DFT results

r2SCAN, of the electrons alone, at long wavelengths run on Ba2Sb2O7 (#74) finished: double refraction = 0.015, refractive index = 1.996